DFT results

- Dy₄VFe₃Sn₇ (space group Pmm2, No. 25): PBE cell volume per atom 23 Å3/atom
- Ge2Y2Te5 (space group P-3m1), +3% biaxial strain in the (0001) plane: GLLB-SC calculated direct band gap 1.151 eV